First-principles data

[r2SCAN+rVV10] Zn5Ga10Se12S8 (#121): bulk modulus = 52 GPa
[r2SCAN] ThScAl (P4mm): bulk modulus = 67 GPa
[r2SCAN+rVV10] Mg5Bi2Te2 (101) surface (#122): surface energy γ = 0.58 J m-2
[r2SCAN] Ba24(BO3)8P7F (Cm): magnetization M = 0.00 μ_B/atom
[r2SCAN] PdSnTe (#198): cell volume per atom = 23.7 Å³/atom
[r2SCAN+rVV10] Cu9Mg2GaSn4Te16 (P2): D_calc = 5.79 g cm⁻³, formation energy with respect to competing phases = 31 meV atom⁻¹, crystal binding energy relative to isolated atoms = 3.32 eV atom⁻¹, N(E_F) = 0.10 per eV per atom
[r2SCAN] NbPt3 (112) surface (#139) (remark: on (112), next to Nb and Pt): activation barrier E_a for dissociative adsorption of H2(g) calculated with the r2SCAN functional = 0.02 eV, r²SCAN barrier height ΔE‡ for dissociating adsorbed H2 = 0.35 eV, r²SCAN transition state energy for dissociative chemisorption of H2 = 0.02 eV, DFT-r2SCAN energy of side-by-side H2 dissociation products = -0.73 eV
[HSE06] SrBe4SnO7 (#186): calculated energy gap = 6.49 eV
[r2SCAN+rVV10] Sr4As2O (I4/mmm), (101) surface: surface energy γ = 0.78 J m-2
[r2SCAN] TiSiO4 (Cmcm): formation enthalpy = -3.03 eV atom⁻¹
[r2SCAN] SrZrN2 (201) surface (#129): surface energy γ = 1.18 J m-2
[HSE06] LaLu(BO3)2 (P-1): calculated energy gap = 6.98 eV
[HSE06] Cs2Ge2Se5 (#121): calculated smallest direct gap = 2.65 eV
[r2SCAN+rVV10] Ta2Mn2SiP (Pmc21): magnetization M = 0.00 μ_B/atom
[r2SCAN] Re5Al8 (#139) (remark: the magnetic order is undecided): max. atomic moment = 0.47 μ_B, μ_0M_s = 0.13 T, unsigned degree of spin polarisation at E_F = 45 %, energy advantage of parallel spin alignment over the best alternative arrangement = -0.2 meV per magnetic atom
[HSE06] Na3SbO (P21): calculated smallest direct gap = 1.34 eV, calculated fundamental gap including spin–orbit effects = 1.16 eV
[r2SCAN] CuNb2O6 (Pbcn): max. atomic moment = 0.69 μ_B, μ_0M_s = 0.00 T, energy advantage of parallel spin alignment over the best alternative arrangement = -5 meV per magnetic atom
[r2SCAN] Zr3TiIn4Si6Te2 (#38): bulk modulus = 55 GPa
[r2SCAN] Fe3Te4 (111) surface (#227), slab: large: ΔE_H* (r2SCAN) = 0.47 eV
[r2SCAN] LiLuHf4Zr15O39 (#1): elastic shear modulus = 91 GPa, elastic modulus (E) = 236 GPa
[r2SCAN+U] Ca3VO4 (Cmmm): elastic shear modulus = 89 GPa, elastic modulus (E) = 218 GPa
[r2SCAN] Ca9W2O9 (#129): formation energy with respect to competing phases = 86 meV atom⁻¹, N(E_F) = 0.06 per eV per atom
[PBEsol] Au2Al3Pb (#164): elastic shear modulus = 25 GPa, elastic modulus (E) = 67 GPa
[r2SCAN] Cu3PS4 (#121): bulk modulus = 89 GPa
[RPBE] La2YIr (Pnma), (010) surface: energy of adsorption of CO (GGA-RPBE) = -2.03 eV
[r2SCAN] Na2As7Te12 (C2/m): elastic shear modulus = 11 GPa, elastic modulus (E) = 28 GPa
[r2SCAN+U+rVV10] CrCl2 (C2/m): max. atomic moment = 3.44 μ_B, μ_0M_s = 0.00 T, energy advantage of parallel spin alignment over the best alternative arrangement = -16 meV per magnetic atom [measured: CrCl2 (Pnnm): ordered moment = 3.68 μB (for Cr, 4.2 K)]
[PBEsol] Ti2Al2N (0001) surface (#164): surface energy γ = 1.05 J m-2
[r2SCAN] BaPdPt2 (#12): elastic shear modulus = 47 GPa, elastic modulus (E) = 123 GPa
[r2SCAN] LaInPb5 (#8): cell volume per atom = 30.2 Å³/atom
[the study of doping limits (r2SCAN+rVV10, against HSE06's band edges)] pyrite-type CdSe2: lowest Fermi level attainable by p-type doping, referenced to the VBM = -0.46 eV
[r2SCAN] Ti5Os4 (#164): magnetization M = 0.00 μ_B/atom